{"compound": "isolated slab with 3 metal-atom layers built from bulk P21/c ZrO₂ in the (111) orientation", "system": "clean slab with optimized in-plane lattice vectors, areas as cleaved", "method": "r²SCAN+rVV10", "remark": "not checked against measurements", "lower principal in-plane strain from the bulk's lattice (positive if tensile) [%]": -3.93, "higher principal in-plane strain from the bulk's lattice (positive if tensile) [%]": -0.67, "energy gained by relaxing the in-plane lattice [meV per cation]": 52.3}